Computed values

According to transition-state theory on optB88-vdW//r2SCAN+rVV10, the reaction F* + Hf(NMe2)4 → NMe2* + HfF(NMe2)3 (Hf(NMe2)4 = tetrakis(dimethylamido)hafnium) on F-terminated amorphous HfO2 (6.7 F nm⁻²) (in-plane cell area 1.19 nm², pressure of the gas 10 Pa) (remark: r2SCAN+rVV10 missed its lab check on sticking probabilities; crowded by its periodic images; one patch of a glass that a learned potential made; the product can fall back, so it assumes a further step that takes 1 s; the slab has a lower form) has a log10 of the net rate per site in s⁻¹, ignoring competing reactions (150 °C) of -3.5, a log10 of the net rate per site in s⁻¹, ignoring competing reactions (250 °C) of -0.2, a log10 of the net rate per site in s⁻¹, ignoring competing reactions (350 °C) of 3.3 and a log10 of the net rate per site in s⁻¹, ignoring competing reactions (450 °C) of 3.9.
At the transition-state theory on optB88-vdW//r2SCAN+rVV10 level, the reaction HfCp(NMe2)3 → C11H22HfN3* + H* (by C-H scission; HfCp(NMe2)3 = (cyclopentadienyl)tris(dimethylamido)hafnium) on bare copper(100) (in-plane cell area 1.01 nm², pressure of the gas 10 Pa) (remark: r2SCAN+rVV10 missed its lab check on sticking probabilities; assumes that the H is carried off; crowded by its periodic images; the adsorbed molecule has a nearly broken bond) shows a log10 of the net rate per site in s⁻¹, ignoring competing reactions (150 °C) of -3.7, a log10 of the net rate per site in s⁻¹, ignoring competing reactions (250 °C) of -3.4, a log10 of the net rate per site in s⁻¹, ignoring competing reactions (350 °C) of -3.6 and a log10 of the net rate per site in s⁻¹, ignoring competing reactions (450 °C) of -3.8.
At the transition-state theory on rev-vdW-DF2//r2SCAN+rVV10 level, the reaction O-[C3H9Si]* + TiI4 → O-TiI3* + [C3H9Si]I at a full inhibitor layer of (dimethylamino)trimethylsilane (bound by SiMe3(NMe2) + H* → SiC3H9* + C2H7N; 0.7 per nm²) on methylated a-SiO2 slab modeling SiOCH, bearing 2.8 Si-CH3 groups and 1.4 OH groups per nm² (in-plane cell area 1.45 nm², pressure of the gas 10 Pa) (remark: not checked against measurements; one patch of a glass that a learned potential made; the slab may have a lower form; with estimated vibrations) shows a log10 of the net rate per site in s⁻¹, ignoring competing reactions (250 °C) of -16.5, a log10 of the net rate per site in s⁻¹, ignoring competing reactions (400 °C) of -12.9 and a log10 of the net rate per site in s⁻¹, ignoring competing reactions (550 °C) of -10.6.
According to transition-state theory on rev-vdW-DF2//r2SCAN+rVV10, the reaction C8H18O3P* + H2 → OctPO3H2 + H* at a full inhibitor layer of octylphosphonic acid (bound by OctPO3H2 + NH2* → PC8H18O3* + NH3; 4.3 per nm²) on a-Si3N4 with 4.3 NH2/nm² and 4.3 NH/nm² (in-plane cell area 1.16 nm², pressure of the gas 10 Pa) (remark: r2SCAN+rVV10 missed its lab check on layers' densities and losses; its edge-sharing tetrahedra may be unusually reactive; one patch of a glass that a learned potential made; the slab has a lower form) has a log10 of the net rate per site in s⁻¹, ignoring competing reactions (150 °C) of -27.1, a log10 of the net rate per site in s⁻¹, ignoring competing reactions (250 °C) of -21.2, a log10 of the net rate per site in s⁻¹, ignoring competing reactions (350 °C) of -17.3 and a log10 of the net rate per site in s⁻¹, ignoring competing reactions (450 °C) of -14.5.
According to transition-state theory on optB88-vdW//r2SCAN+rVV10, the reaction [C6H6N]* + WCl5 → Cl* + [C6H6N]WCl4 at a full inhibitor layer of aniline (bound by aniline → C6H6N* + ½ H2; 4.5 per nm²) on bare TiN(100) (1.78 nm² cell, gas at 10 Pa) (remark: not checked against measurements; from a constrained structure, not a true saddle; in the adsorbed product the ligand only bridges to the surface; its electronic state is in doubt; the adsorbed precursor is ionized, so this holds only at about one per cell; the separated products may be too high; the top may be a constrained point on the way into the layer; with estimated vibrations) has a log10 of the net rate per site in s⁻¹, ignoring competing reactions (250 °C) of -13.8, a log10 of the net rate per site in s⁻¹, ignoring competing reactions (400 °C) of -11.3 and a log10 of the net rate per site in s⁻¹, ignoring competing reactions (550 °C) of -9.6.
At the transition-state theory on r2SCAN+rVV10 level, the reaction Ta(NtBu)(NMe2)3 → Ta(NtBu)(NMe2)2* + NMe2* (Ta(NtBu)(NMe2)3 = (tert-butylimido)tris(dimethylamido)tantalum) at a full inhibitor layer of butanethiol (bound by BuSH → C4H9S* + ½ H2; 5.9 per nm²) on bare molybdenum(110) (in-plane cell area 1.54 nm², pressure of the gas 10 Pa) (remark: not checked against measurements; from a constrained structure, not a true saddle; the final products' energy is unknown; with estimated vibrations) shows a log10 of the net rate per site in s⁻¹, ignoring competing reactions (150 °C) of -95.7, a log10 of the net rate per site in s⁻¹, ignoring competing reactions (250 °C) of -78.6 and a log10 of the net rate per site in s⁻¹, ignoring competing reactions (350 °C) of -67.0.
According to transition-state theory on rev-vdW-DF2//r2SCAN+rVV10, the reaction O-H* + Hf(NEtMe)4 → O-Hf(NEtMe)3* + HNEtMe (Hf(NEtMe)4 = tetrakis(ethylmethylamido)hafnium) on OH-passivated 4H-SiC(0001) (one Si–OH bond per topmost Si) (in-plane cell area 1.80 nm², pressure of the gas 10 Pa) (remark: this method missed its lab check on sticking probabilities; on the hexagonally stacked one of this polytype's two terraces) has a log10 of the net rate per site in s⁻¹, ignoring competing reactions (150 °C) of 2.6, a log10 of the net rate per site in s⁻¹, ignoring competing reactions (250 °C) of 1.5, a log10 of the net rate per site in s⁻¹, ignoring competing reactions (350 °C) of 0.7 and a log10 of the net rate per site in s⁻¹, ignoring competing reactions (450 °C) of 0.2.
At the transition-state theory on rev-vdW-DF2//r2SCAN+rVV10 level, the reaction Ta(NMe2)5 → Ta(NMe2)4* + NMe2* (Ta(NMe2)5 = pentakis(dimethylamido)tantalum) at a full inhibitor layer of aniline (bound by aniline → C6H6N* + ½ H2; 3.9 per nm²) on distorted cubic TaN(100), bare (in-plane cell area 1.54 nm², pressure of the gas 10 Pa) (remark: not checked against measurements; a structure isn't fully relaxed; from a constrained structure, not a true saddle; its electronic state is in doubt; the final products' energy is unknown; the ideal slab's distortion is peculiar to this cell; with estimated vibrations) shows a log10 of the net rate per site in s⁻¹, ignoring competing reactions (150 °C) of -78.8, a log10 of the net rate per site in s⁻¹, ignoring competing reactions (250 °C) of -64.8 and a log10 of the net rate per site in s⁻¹, ignoring competing reactions (350 °C) of -55.3.